Calculated properties

[PBEsol] Ga4AlN5 (I-4m2), (100) biaxial strain, ε = -1.5%: hole effective mass mh* harmonically averaged over directions = 0.449 m_0, E_strain = 6.321 meV per atom, average in-plane stress (tensile positive) = -6.123 GPa
[PBE+D3(BJ)] BiTaS2Se2 (Cm), -1.5% uniaxial strain along [010]: DOS within ~0.2 eV of EF = 0.285 states/eV per atom, E_strain = 1.557 meV per atom, longitudinal stress in uniaxial tension (+) or compression (−) = -1.191 GPa
[PBEsol] Cs2SnBrClI4 (I4mm), +1.5% biaxial strain in the (001) plane: calculated bandgap = 0.4 eV
[r2SCAN] MgZnTe2 (P3m1): hole effective mass mh* harmonically averaged over directions = 0.345 m_0